formula	symmetry	system	method	remark	result
α-Al2O3	R-3c	Mg on Al's site next to a vacancy of Al, charge -1, spin 1/2, about C1 symmetry, nucleus: Al with 6 O at 1.82 to 1.99 Å, 1.92 Å from the atom with the most spin	HSE06 hybrid DFT	the ground state is unsure	e²qQ/h of ²⁷Al 3.28 MHz; EFG asymmetry parameter η 0.53; site spin magnetisation (Voronoi-cell integration) -0.006 electrons; site-projected net spin of s character (PAW sphere) -0.003 electrons; net p-electron spin within the atom's projector augmented-wave sphere -0.004 electrons; d-orbital spin population in the atom's PAW sphere -0.001 electrons
wurtzite AlN	P63mc	O on N's site, charge 0, spin 1/2, about Cs symmetry, nucleus: Al with 3 N at 1.88 to 1.94 Å and 1 O at 2.03 Å, with the most spin, mean of 2 alike	DD-PBE0 on HSE06 geometries	this charge is never the stable one	e²qQ/h of ²⁷Al 9.48 MHz; site spin magnetisation (Voronoi-cell integration) 0.199 electrons